Computed values

| Compound | Symmetry | System | Method | Remark | Result |
|---|---|---|---|---|---|
| gas-phase dissociative electron attachment e⁻ + SiCl2(NHtBu) → SiCl(NHtBu)⁻ + Cl | - | - | B2GP-PLYP-D3(BJ)//ωB97X-D3(BJ) | not checked against measurements | thermochemical reaction threshold ΔE(0 K) 2.53 eV |
| amorphous phase of MgSiO3 | - | reaction Si-O + H2O → Si-OH + H-O of one molecule with one Si-O bond, at one 1.61 Å bond picked as typical, with the attacked Si bonded to 4 O, and the leaving O to 1 Si and 3 Mg at angles of 82°, 99° and 113° to the bond | r2SCAN on r2SCAN+rVV10 geometries | the same calculation in r2SCAN+rVV10 missed its lab check on reaction energies; a learned potential made the glass; other bonds change too; the search is unsure in glasses with a metal; the attacked bond doesn't fully break | net reaction energy E_rxn (reference: molecule in vacuum and empty glass matrix, negative values favorable) 1.15 eV |
| amorphous mixed oxide of indium, gallium and zinc in the atomic proportions 1:2:1 | - | Ga atom (bonded to 4 O; 3.76 Å from the defect) at interstitial H (charge -1; as a hydroxyl; nearest metals In at 2.5 Å, In at 2.6 Å, In at 2.6 Å, Ga at 2.9 Å and In at 3.0 Å) | r2SCAN meta-GGA | not checked against measurements; a learned potential made the glass; it may ionize in a larger cell; metals trap two of the electrons, and in HSE06 such forms are almost never as stable as charge +1; includes a lasting rearrangement of the glass; without the cell's charged background, about 0.2 eV higher per unit of positive charge; with the core hole its sign may differ | initial-state Ga 1s core-level binding energy shift relative to the Ga average in the defect-free film -0.29 eV; initial-state contribution to the Ga 1s binding energy shift, referenced to the same atom with no defect present -0.06 eV |
| acetylacetone (enol) adsorbed on β-Si3N4(0001) with 6.0 NH2 and 6.0 NH per nm² | - | coverage 0.67 per nm², reacted: split into C5H7O2 (unbound) and H (on N), 1 O-H bond opened | rev-vdW-DF2//r2SCAN+rVV10 | not checked against measurements; other products may be lower | ΔE_ads, reactive, from the gas phase (exothermic < 0) -0.49 eV |
| bare TiN(100) | - | (tert-butyl)(dimethylamino)dimethylsilane adsorbed, 1.16 nm² cell, gas at 10 Pa | transition-state theory on optB88-vdW//r2SCAN+rVV10 | not checked against measurements | log10(θ) at adsorption-desorption equilibrium for the intact molecule, 250 °C, reactions ignored -6.2 |
| As2Se3 | C2/m | Si_i center | DD-RSH-CAM | a further charge may be stable; a lower state may be missing; this method missed its lab check | lowest value of q among the stable charge states 0.00 e |
| amorphous carbon-doped silicon oxide (SiCOH) with a methyl/Si molar ratio of two thirds (represented by Si27C18O45H54) | - | one HCl molecule, at one cell's bottleneck, centred 2.34 Å from the nearest atom of the undisturbed glass, closest contact H to H 1.97 Å | r2SCAN on r2SCAN+rVV10 geometries | not checked against measurements; the glass is a bond-switching model; one of the path's saddles is unconfirmed, so the barrier may be too low; a lower path may be missing; the top is approximate, as no saddle converged | permeation activation energy EP (maximum along the most favorable pathway through the glass, measured from the free gas) 0.12 eV; bottleneck energy of the easiest diffusion path through the glass, relative to the most stable site 0.33 eV |
| additional germanium atom in the amorphous Si3N4 matrix | - | charge 0, mean over cells | r2SCAN meta-GGA | not checked against measurements; a learned potential made the glass; the guest binds to a flaw of the glass in some cells; a lower path may be missing | barrier for 10 Å migration out of its deepest site 4.37 eV |
| Ta | Im-3m | freestanding 0.7 nm (110) film, 3 atomic layers, with 6.5 Cl atoms/nm² adsorbed in an ordered layer on the top face, 300 K, current along [001] | PBEsol on rescaled r2SCAN geometries | not checked against measurements | ballistic conductance per width G/W at -0.2 eV relative to the Fermi level 12.4 G₀/nm; ballistic conductance per width G/W at -0.1 eV relative to the Fermi level 11.9 G₀/nm; ballistic conductance per width G/W at +0.1 eV relative to the Fermi level 11.1 G₀/nm; ballistic conductance per width G/W at +0.2 eV relative to the Fermi level 10.7 G₀/nm |
| amorphous Al2O3 surface with an OH density of 7.2 nm⁻² | - | Mo(CO)6 adsorbed on a full inhibitor layer of aniline (bound by aniline + OH* → C6H6N* + H2O; 4.5 per nm²), 1.11 nm² cell | HSE06-D3(BJ)//r2SCAN+rVV10 | not checked against measurements; one patch of a glass that a learned potential made; the slab has a lower form | molecular ΔE_ads (negative for binding) -0.40 eV |
| wurtzite-type AlN with zinc substituted on 4.17% and tantalum on 2.08% of the cation sites | - | stress-free, one quasi-random Al45Zn2TaN48 cell | DFT (PBEsol) | - | basal-plane static dielectric constant at fixed strain 8.61; static dielectric constant parallel to c at constant strain, ε∥^S 10.39 |
| Σ3 (111)[1-10] symmetric tilt grain boundary in rock-salt TaC | - | - | r2SCAN meta-GGA | not checked against measurements | work of separation of the interface 8.25 J/m² |